First-principles data

## V_O–N complex near the a-SiO₂/a-InGaZnO₄ interface, model 2, 1.8 Å into the amorphous SiO2 from interface 2
HSE06 results
remark: one site in one model; this method missed its lab check
14N isotropic hyperfine interaction at the main spin-bearing atom, charge state +3: 46.5 MHz